r2SCAN run on AlB2-type LuB2 [P6/mmm] finished: modulus of elasticity in shear = 185.1 GPa, Young's modulus (Y) = 415 GPa